Within r2SCAN+rVV10, Ca5Ga4Sn (space group P4/mmm) is found to have a near-Fermi-level density of states (DOS, window half-width ≈ 0.2 eV) of 0.377 states/eV per atom.
RuCuAl4 (space group C2/m) (uniaxial strain ε = -1.5% along [100]) was studied in MS-B86bl, where its near-Fermi-level density of states (DOS, window half-width ≈ 0.2 eV) equals 0.206 states/eV per atom.
Within HSE, InSn2 (space group I4/mmm) (remark: doubtful: it relaxed to a cell whose proportions differ from the given one's by over 8%) is found to have a near-Fermi-level density of states (DOS, window half-width ≈ 0.2 eV) of 0.398 states/eV per atom, an average vF of 13.95 10⁵ m/s, a stiffness matrix element C11 of 62.12 GPa, a stiffness matrix element C12 of 32.38 GPa, a stiffness matrix element C13 of 45.42 GPa and a stiffness matrix element C33 of 43.06 GPa.
NbZr2C2 (space group Immm) was studied in GAM, where its near-Fermi-level density of states (DOS, window half-width ≈ 0.2 eV) equals 0.507 states/eV per atom.
Within DFT-LDA, PtTaF6 (space group C2/m) (-2.4% biaxial strain in the (100) plane) is found to have a near-Fermi-level density of states (DOS, window half-width ≈ 0.2 eV) of 0.463 states/eV per atom, a strain-induced change in total energy of 3.104 meV/atom and a mean in-plane normal stress in the tension-positive convention of -1.479 GPa.
Ti3Al7 (space group C2/m) was studied in WC, where its near-Fermi-level density of states (DOS, window half-width ≈ 0.2 eV) equals 0.478 states/eV per atom.
Within GGA-PBEsol, NbW2CN2 (space group Amm2) (uniaxial strain ε = -3% along [100]) is found to have a near-Fermi-level density of states (DOS, window half-width ≈ 0.2 eV) of 0.302 states/eV per atom, a strain-induced change in total energy of 24.12 meV/atom and a uniaxial normal stress (compression negative) of -24.72 GPa.
Ba3Ge4 (space group Immm) (under an applied pressure of 4.5 GPa) was studied in r²SCAN, where its near-Fermi-level density of states (DOS, window half-width ≈ 0.2 eV) equals 0.426 states/eV per atom.
Sc4Sb2PSe (space group P4/mmm) (constrained to the Sc4As2PSe lattice) was studied in GGA-PBEsol, where its near-Fermi-level density of states (DOS, window half-width ≈ 0.2 eV) equals 0.246 states/eV per atom, its Voigt–Reuss–Hill shear modulus equals 61.16 GPa, its E_Hill equals 158.7 GPa, its stiffness matrix element C11 equals 313.6 GPa, its stiffness matrix element C12 equals 37.89 GPa and its stiffness matrix element C13 equals 39.93 GPa.
Within DFT-LDA, C11b Cr2Al is found to have a near-Fermi-level density of states (DOS, window half-width ≈ 0.2 eV) of 0.874 states/eV per atom and an average vF of 2.695 10⁵ m/s.
Ca2MgNi4Al3 (space group P-4m2) (uniaxial strain ε = +1.6% along [001]) was studied in WC (remark: doubtful), where its near-Fermi-level density of states (DOS, window half-width ≈ 0.2 eV) equals 0.607 states/eV per atom.
NbMo2C2 (space group R-3m) was studied in r2SCAN+rVV10, where its near-Fermi-level density of states (DOS, window half-width ≈ 0.2 eV) equals 0.490 states/eV per atom.